We ran DFT-r2SCAN on triclinic InCuSeS (P1) (P1-type order, 58% pairs of dissimilar atoms) and found that its density is 5.252 g/cm³, its mean distance to the nearest neighbour is 2.376 Å, its lattice constant a is 6.937 Å, its lattice constant b is 6.939 Å and its lattice constant c is 8.048 Å.

When trigonal Pt<sub>2</sub>ZrSSe<sub>5</sub> (P3m1) is calculated with r2SCAN+rVV10, the density is 7.519 g/cm³, the mean distance to the nearest neighbour is 2.550 Å, the lattice constant a is 3.712 Å, the lattice constant c is 16.81 Å and the mean distance from the Zr site to its 6 nearest neighbours is 2.679 Å.

When tetragonal Mg<sub>4</sub>Ca<sub>3</sub>BaSb<sub>4</sub>H<sub>4</sub> (I4mm) is calculated with DFT-r2SCAN, the density is 3.928 g/cm³, the mean distance to the nearest neighbour is 2.627 Å, the lattice constant a is 6.309 Å, the lattice constant c is 17.97 Å and the mean distance from the Sb site to its 4 nearest neighbours is 2.859 Å.

When monoclinic Ag<sub>3</sub>Cs<sub>2</sub>I<sub>2</sub>Br<sub>3</sub> (C2/m) is calculated with DFT-HSE06, the density is 4.739 g/cm³, the mean distance to the nearest neighbour is 2.941 Å, the lattice constant a is 16.30 Å, the lattice constant b is 4.896 Å, the lattice constant c is 10.74 Å and the β of the conventional cell is 117.7 °.

We ran DFT-r2SCAN on La6Zn4CdSi (Cmmm) and found that its density is 6.342 g/cm³, its mean distance to the nearest neighbour is 3.185 Å, its lattice constant a is 5.314 Å, its lattice constant b is 16.05 Å, its lattice constant c is 7.584 Å and its mean distance from the La site to its 14 nearest neighbours is 3.490 Å.

When tetragonal GaAlAg<sub>2</sub>Se<sub>4</sub> (I-4) is calculated with DFT-HSE06, the density is 5.233 g/cm³, the mean distance to the nearest neighbour is 2.470 Å, the lattice constant a is 6.018 Å, the lattice constant c is 11.01 Å and the mean distance from the Ag site to its 4 nearest neighbours is 2.669 Å.

When ScInO3 (P2/m) is calculated with DFT-PBEsol, the density is 3.479 g/cm³, the mean distance to the nearest neighbour is 1.956 Å, the lattice constant a is 5.197 Å, the lattice constant b is 3.476 Å, the lattice constant c is 10.98 Å and the β of the conventional cell is 90.15 °.

We ran DFT-HSE06 on cubic CaGeBr<sub>6</sub> (Fm-3m) and found that its density is 3.163 g/cm³, its mean distance to the nearest neighbour is 2.528 Å, its lattice constant a is 10.75 Å and its mean distance from the Ca site to its 6 nearest neighbours is 2.903 Å.